First-principles data

SevenNet-0 (machine-learned potential) run on Li2Be2GeS [P4mm, #99] finished: formation energy = -0.44 eV per atom
B3LYP run on marcasite-type ruthenium diarsenide [Pnnm, #58] finished: computed Eg (direct) = 1.801 eV
LDA run on ordered Ta0.5Nb0.5As0.5P0.5 [Imm2, #44], -3.6% equibiaxial strain in (010) finished: DOS within ~0.2 eV of EF = 0.154 states/eV per atom, average electron speed at the Fermi level = 3.906 10⁵ m/s
PET-OMAD-S (machine-learned potential) run on GaBAs2 [P-4m2, #115] finished: bulk modulus K = 92 GPa
PBE+D3(BJ) run on ordered SnS1.75Se0.25 [P3m1, #156] finished: electron effective mass m* = 0.37 m0
PBE+D3(BJ) run on ordered InSe0.75S0.25 [R3m, #160] finished: computed Eg (direct) = 0.212 eV
PBE run on AlBAs2 [R3m, #160] finished: volume = 18.7 Å³/atom
revTPSS run on ordered Ta0.5Nb0.5S1.5Se0.5 [P3m1, #156], +1.6% equibiaxial strain in (0001) finished: DOS within ~0.2 eV of EF = 0.843 states/eV per atom
optB88-vdW run on GeSe2 (germanium diselenide) [P-3m1, #164] finished: frequency of the lowest Γ-point optical mode (negative values denote imaginary frequencies) = 104.9 cm^-1
EAM (force field) run on L10 PdPt (remark: without LO-TO splitting) finished: maximum zone-center phonon frequency (no LO-TO splitting) = 194 cm^-1
r²SCAN run on Pb2TiMoO6 [I4/m, #87] finished: computed bandgap energy = 0.00 eV
PET-OMAD-S (machine-learned potential) run on Ga5P4As [R3m], +3% shear strain between [0001] and [1-100] finished: strain energy per atom = 2.233 meV per atom, shear stress σs = 1.134 GPa